crystal & symmetry & case & functional & remark & HSE06 electron effective mass along the heaviest direction [m_0] \\
\hline
sodium hexabromorhenate & P21/c, No. 14 & carriers: electrons & HSE & or more, without spin-orbit coupling & 50 \\